At the HSE06 level, cubic pyrochlore Y2Ge2O7 shows a theoretical E_g^dir of 5.23 eV and a theoretical energy gap including spin-orbit interaction of 5.12 eV.
According to HSE06, rhombohedral ZnInAsSe (R3m) has a theoretical E_g^dir of 0.98 eV.